First-principles data

## RhCu3 (Pmmm, #47), on the lattice of AuCu3
PBEsol+SOC results
magnetic moment per atom: 0.01 Bohr magnetons per atom

## BaCrNiAs2 (I-4m2, #119), +3.6% biaxial strain in the (100) plane
r²SCAN+rVV10 results
remark: doubtful
magnetic moment per atom: 0.40 Bohr magnetons per atom

## CoNiHg2 (P4/mmm, #123)
GGA-PBEsol results
remark: not the ground state; doubtful: it relaxed to a cell whose proportions differ from the given one's by over 8%
magnetic moment per atom: 0.24 Bohr magnetons per atom

## BaVNiSb2 (I-4m2)
GGA-PBEsol results
magnetic moment per atom: 0.22 Bohr magnetons per atom

## ScZrMn4 (F-43m, #216)
AM05 results
magnetic moment per atom: 0.31 Bohr magnetons per atom

## Co2AlSi (Fm-3m), +1.6% biaxial strain in the (110) plane
HSE results
magnetic moment per atom: 0.36 Bohr magnetons per atom

## Co2PtNi (I4/mmm, #139), -2% biaxial strain in the (100) plane
rMS-RPBEl results
magnetic moment per atom: 1.22 Bohr magnetons per atom

## CsLiMnTe2 (I-4m2, #119)
PBEsol+U results
remark: not the ground state
magnetic moment per atom: 1.00 Bohr magnetons per atom

## CaFe2Al3 (P4/mmm)
r²SCAN+rVV10 results
magnetic moment per atom: 0.75 Bohr magnetons per atom

## LiCo2GaO4 (I-42m)
mBJ results
remark: not the ground state
magnetic moment per atom: 0.75 Bohr magnetons per atom

## Co2AgAl (Fmmm)
r²SCAN results
magnetic moment per atom: 0.79 Bohr magnetons per atom

## CaFe2Si2 (I4/mmm, #139)
TPSS results
magnetic moment per atom: 0.63 Bohr magnetons per atom

## Fe4PtNi (Cmmm, #65)
PBEsol+SOC results
magnetic moment per atom: 1.84 Bohr magnetons per atom

## Gd4Pd3PtBi4 (P-43m)
HSE results
magnetic moment per atom: 2.33 Bohr magnetons per atom

## HfVF6 (Fm-3m, #225), on the lattice of HfNbF6
r²SCAN results
magnetic moment per atom: 0.38 Bohr magnetons per atom

## Sr2MnHgO2Se2 (Cm, #8)
r²SCAN results
magnetic moment per atom: 0.00 Bohr magnetons per atom

## RuTiAl (I4mm, #107)
DFT-LDA results
magnetic moment per atom: 0.00 Bohr magnetons per atom

## VSeCl (C2/m)
rVV10+SOC results
magnetic moment per atom: 0.13 Bohr magnetons per atom

## AuFeO2 (R-3m, #166)
r²SCAN results
magnetic moment per atom: 1.24 Bohr magnetons per atom

## FePtNi10 (C2/m, #12), -1.6% uniaxial strain along [010]
HISS results
magnetic moment per atom: 1.05 Bohr magnetons per atom

## Ti2CuAl3 (R-3m, #166), +1.5% biaxial strain in the (11-20) plane
HSE results
magnetic moment per atom: 0.32 Bohr magnetons per atom

## MnIn (Pm-3m, #221)
r²SCAN results
remark: not the ground state
magnetic moment per atom: 1.83 Bohr magnetons per atom

## FeAlO4 (P21/c, #14), on the lattice of RuAlO4
HSE results
magnetic moment per atom: 0.50 Bohr magnetons per atom

## Co2Fe (C2/c), +2.4% uniaxial strain along [010], other dimensions held
vdW-DF2 results
magnetic moment per atom: 1.89 Bohr magnetons per atom